The (010) surface of SnGeTe3 [Ima2] (6.3 Å film) was studied in r2SCAN, where its WF equals 5.0 eV.
Within r2SCAN+rVV10+SOC, the (11-20) surface of ZnInF6 [R-3] (5.3 Å film) is found to have a WF of 10.2 eV.
Within EV93, a (110)-oriented film of Y₄RuCu₃ (about 7 Å thick) is found to have a computed bandgap of 0.0 eV.
a (112̄0)-oriented K₂PbSnAs₂ surface [P3m1] (6.3 Å film) was studied in PBEsol, where its ionization energy equals 3.5 eV.
Within BEEF-vdW, the (110) surface of CrGeO4 [I41md] (6.6 Å film) is found to have a net magnetic moment μ of 0.3 μB/atom.
Rhenium on the tin site in strontium orthostannate [P4₂/ncm] (1 in 4) was studied in r2SCAN, where its substitutional energy equals 1.2 eV.
Within PBEsol, a (110)-oriented Mg₂HfO₄ surface [C2/m] (12.6 Å film) is found to have an EA of 2.5 eV.
CoRh₃Ni₄Cu₆ [Pm] was studied in PBEsol, where its volumetric mass density equals 10.02 g/cm³, its mean nearest-neighbour (NN) spacing equals 2.497 Å, its a-axis lattice constant equals 4.412 Å, its unit-cell parameter b equals 2.562 Å, its lattice parameter c equals 14.50 Å and its ∠(a, c) of the conventional cell equals 96.05 degrees.
The neutral aluminum vacancy in YSc₂AlO₆ [R3] (40-atom cell) was studied in HISS, where its computed widest gap in the density of states around E_F equals 3.717 eV, its computed occupied-unoccupied gap equals 2.480 eV, its total magnetic moment per cell equals 3 μB and its largest on-site spin moment equals 0.825 μB.
The (100) surface of GaAl4PAs4 [Imm2] (8.0 Å film) was studied in PBEsol, where its surface energy γ equals 0.8 J/m^2.
A two-dimensional crystal of SnAt₂ [P6₃mc] (2 layers) was studied in TASK, where its directional harmonic mean hole mass ⟨1/m_h*⟩⁻¹ equals 1.437 m₀.
Within r2SCAN, Tl₄Ga₄S₆TeSe [Cm] is found to have a Tl₂Ga₂S₃Te–Tl₂Ga₂S₃Se mixing energy (Pm endmembers as reference) of 1.853 meV atom⁻¹.
Within r2SCAN+rVV10+SOC, a (100)-oriented Ca₂MgPt₂ surface [Immm] (8.6 Å film) is found to have a WF of 3.3 eV.
Phosphorus on the carbon site in Ti₂GaC MAX phase (1 in 8) was studied in HSE06, where its density of states within about 0.4 eV of the Fermi energy equals 0.288 states/eV per atom.
Within r2SCAN, niobium on the vanadium site in VWRh₆ [P6̄m2] (1 in 6) is found to have a substitutional energy of -0.6 eV.
Within HSE06, a (110)-oriented Sc₄Zr₅ surface [I4/mmm] (20.2 Å film) is found to have a WF of 2.9 eV.
The neutral zirconium vacancy in ZrTi₂O₆ [C2] (36-atom cell) was studied in PBEsol, where its average outward breathing displacement of the defect's nearest neighbours equals -0.120 Å and its maximum change in position of a host atom equals 1.334 Å.
Palladium on the platinum site in Pt₂Ag [I4/mmm] (1 in 18) was studied in r2SCAN, where its density of states within about 0.4 eV of the Fermi energy equals 0.995 states/eV per atom.
Zinc on the tin site in Pd₉Sn₂Bi [P4/mmm] (1 in 4) was studied in BEEF-vdW (remark: doubtful: the average over energy may be far from the value at the Fermi level itself, and can even change the other way), where its density of states within about 0.4 eV of the Fermi energy equals 0.494 states/eV per atom.
Copper on the cadmium site (site 1 of 3) in Mg₂Cd₃STe₄ [Cm] (1 in 9) was studied in r2SCAN (remark: doubtful), where its total magnetic moment per cell equals 0.500 μB and its largest on-site spin moment equals 0.143 μB.
LaPt₄Al₃ [C2/m] was studied in r2SCAN, where its reflectance (589 nm) equals 65.73 %, its refractive index n (λ = 589 nm) equals 2.184, its imaginary refractive index (589 nm) equals 3.919 and its imaginary refractive index (193 nm) equals 1.635.
Within r2SCAN, the neutral zirconium vacancy in Zr₂CuAs₄ [P4̄m2] (28-atom cell) is found to have a density of states within about 0.4 eV of the Fermi energy of 0.319 states/eV per atom.
Cobalt on the platinum site in Ti₃Pt [Pm3̄n] (1 in 8) was studied in r2SCAN, where its a-axis lattice constant equals 5.008 Å, its avg. dopant–NN distance (12 neighbors) equals 2.760 Å and its change in average atomic volume equals -0.846 %.
Ag₃AuS₂ [Ibam] was studied in PBEsol (remark: doubtful: it relaxed to a cell whose proportions differ from the given one's by over 8%), where its bulk modulus K equals 58 GPa.
a (101̄1)-oriented PtAg surface [R3̄m] (9.6 Å film) was studied in HSEsol, where its WF equals 4.8 eV.
A neutral Ga-on-La antisite in La2Au4Ga3Sb [P-4m2] (30-atom cell) was studied in PBEsol (remark: doubtful: this method may have relaxed the cell to another structure than the given one), where its density of states within about 0.4 eV of the Fermi energy equals 0.493 states/eV per atom.
Within PBEsol, the (100) surface of TbNi2Ge2 [I4/mmm] (8.0 Å film) is found to have a WF of 4.2 eV.
Neutral interstitial barium in BaScAsO₅ [C2/c] (32-atom cell, from the pure elements) was studied in LDA (remark: doubtful: it includes the strain energy of another functional's geometry), where its formation energy equals -0.6 eV.
Within HSE06, a (100)-oriented PtNi₆Zn₂ surface [C2/m] (15.1 Å film) (remark: doubtful) is found to have a WF of 4.1 eV.
a (001)-oriented Ca₅Au₂ surface [C2/c] (11.4 Å film) was studied in PBEsol, where its WF equals 3.0 eV.
Within LDA, a (100)-oriented CsSrBi surface [P4/nmm] (11.4 Å film) (remark: doubtful: it includes the strain energy of another functional's geometry) is found to have a surface energy γ of 0.4 J/m^2.
The (100) surface of Ag4Al [I4/m] (9.5 Å film) was studied in HSE06 (remark: doubtful), where its density of states within about 0.2 eV of the Fermi energy equals 0.271 states/eV per atom.